{"compound": "wurtzite aluminium nitride", "space_group": "P63mc", "system": "complex of substitutional Hf on the Al site and substitutional S on the N site, charge 0, spin 1, about C3v symmetry, nucleus: Al with 4 N at 1.84 to 1.91 Å, 3.2 Å from the atom with the most spin, mean of 6 alike", "method": "HSE", "remark": "the isotropic part lacks core polarization", "principal ²⁷Al hyperfine value (smallest in size) [MHz]": 1.16, "principal ²⁷Al hyperfine value (middle in size) [MHz]": 2.45, "principal ²⁷Al hyperfine value (largest in size) [MHz]": 3.59}
{"compound": "α-Al2O3", "space_group": "R-3c", "system": "F on O's site next to Hf on Al's site, charge -1, spin 1/2, about C1 symmetry, nucleus: Al with 5 O at 1.81 to 2.05 Å, 2.68 Å from the atom with the most spin", "method": "HSE", "remark": "the isotropic part lacks core polarization", "principal ²⁷Al hyperfine value (smallest in size) [MHz]": 210, "principal ²⁷Al hyperfine value (middle in size) [MHz]": 211, "principal ²⁷Al hyperfine value (largest in size) [MHz]": 253}